When Ca2Ni2Zn15 (No. 166) is calculated with r2SCAN, the avg. Bader charge (Ca) is 1.37 e, the avg. Bader charge (Ni) is -0.28 e and the avg. Bader charge (Zn) is -0.14 e.

We ran r²SCAN+rVV10 on RbK2SnSb3 (No. 8) and found that its formation energy from the elements is -0.49 eV atom⁻¹.

When SrCa6Mg5 (No. 65) is calculated with r2SCAN, the interband ε2 at 3 eV is 4.0 and the interband ε2 at 5 eV is 2.8.

We ran r²SCAN+U on inverse weberite MnVF5·2H2O and found that its linear pressure coefficient of Eg is -9.4 meV/GPa, its calculated bandgap volume deformation potential αV is 0.50 eV, its calculated V(∂Eg^dir/∂V) is 0.55 eV, its slope of ln(magnetic moment) vs. ln(volume) is 0.03 and its bulk modulus of elasticity is 53.4 GPa.